Computed values

At the PBEsol level, a neutral Al antisite on the Pt site in tetragonal Al2Ni2PtCoMn2 (P-4m2) (supercell size: 32 atoms) shows an average nearest-neighbor outward relaxation at the defect site of -0.010 Å and a maximum change in position of a host atom of 0.060 Å.

At the r²SCAN level, a neutral vacancy on the Cu sublattice in tetragonal GaCuTa4 (I422) (supercell size: 24 atoms) shows an average nearest-neighbor outward relaxation at the defect site of -0.021 Å and a maximum change in position of a host atom of 0.027 Å.

At the rVV10 level, a neutral vacancy on the Mo sublattice (site 2 of 2) in monoclinic NbMo2VS8 (Cm) (supercell size: 24 atoms) (remark: doubtful: the cell, or its vacuum, may be too small for this result) shows an average nearest-neighbor outward relaxation at the defect site of 0.118 Å and a maximum change in position of a host atom of 0.662 Å.

At the PBEsol level, a neutral vacancy on the O sublattice (site 3 of 4) in monoclinic NpBaP2O8 (C2/c) (supercell size: 48 atoms) shows an average nearest-neighbor outward relaxation at the defect site of -0.188 Å and a maximum change in position of a host atom of 0.231 Å.

According to r²SCAN, a neutral vacancy on the O sublattice (3-fold site) in rhombohedral Al2FeBiO6 (R3) (supercell size: 40 atoms) (remark: not the ground state; doubtful: a label or description may not fit the structure that was computed) has an average nearest-neighbor outward relaxation at the defect site of 0.026 Å.

According to r²SCAN, a neutral Ge antisite on the Pd site (next to 4 Ge, 4 Ni, 4 Pd and 1 Si) in tetragonal ordered PdNiGe0.5Si0.5 (P4mm) (supercell size: 24 atoms) has an average nearest-neighbor outward relaxation at the defect site of 0.045 Å and a maximum change in position of a host atom of 0.272 Å.

At the r²SCAN level, a neutral Cu antisite on the Al site (next to 12 Al) in triclinic Al7Cu (P1) (supercell size: 32 atoms) shows an average nearest-neighbor outward relaxation at the defect site of -0.034 Å and a maximum change in position of a host atom of 0.063 Å.

According to r²SCAN, a neutral vacancy on the Mo sublattice in B2 W0.5Mo0.5 (Pm-3m) (supercell size: 32 atoms) has an average nearest-neighbor outward relaxation at the defect site of -0.022 Å and a maximum change in position of a host atom of 0.028 Å.

According to PBEsol, a neutral vacancy on the P sublattice (3-fold site) in hexagonal NiCrP (P-62m) (supercell size: 27 atoms) has an average nearest-neighbor outward relaxation at the defect site of -0.089 Å and a maximum change in position of a host atom of 0.097 Å.

At the r²SCAN level, a neutral Ru antisite on the Ta site in orthorhombic PdPtRuTa (Pmmm) (supercell size: 32 atoms) shows an average nearest-neighbor outward relaxation at the defect site of -0.011 Å and a maximum change in position of a host atom of 0.029 Å.

According to r²SCAN, a neutral vacancy on the Cd sublattice (site 3 of 4) in trigonal Hg2Cd4Se3Te3 (P3m1) (supercell size: 36 atoms) has an average nearest-neighbor outward relaxation at the defect site of -0.065 Å and a maximum change in position of a host atom of 0.169 Å.

At the r2SCAN+D3(BJ) level, a neutral vacancy on the In sublattice (site 3 of 4) in trigonal ordered InTe0.5Se0.5 (P3m1) (supercell size: 32 atoms) shows an average nearest-neighbor outward relaxation at the defect site of -0.592 Å and a maximum change in position of a host atom of 1.095 Å.